Simulation summary

[SevenNet-0 (machine-learned potential)] Li4SeSO8 (P-1, triclinic): transverse speed of sound in a polycrystal = 2.541 km/s, elastic Debye temperature = 359.6 K
[Stillinger-Weber (force field)] Hg4S2TeSe (Pm, monoclinic): transverse speed of sound in a polycrystal = 1.542 km/s, elastic Debye temperature = 170.4 K
[SevenNet-l3i5 (machine-learned potential)] Be4La2YScO10 (P1, triclinic): transverse speed of sound in a polycrystal = 3.515 km/s, elastic Debye temperature = 518.7 K
[MACE-MPA-0+D3(BJ) (machine-learned potential)] Hf5ZrN6O3 (Cm, monoclinic): transverse speed of sound in a polycrystal = 2.820 km/s, elastic Debye temperature = 412.5 K